Simulation summary

- Li3RhH4 [Cmcm]: DFT-r2SCAN Rh 4d orbital occupancy per atom 8.7, DOS-weighted average of E − E<sub>VBM</sub> over occupied Rh 4d states -2.11 eV, H 1s orbital occupancy per atom 1.3, DOS-weighted average of E − E<sub>VBM</sub> over occupied H 1s states -4.54 eV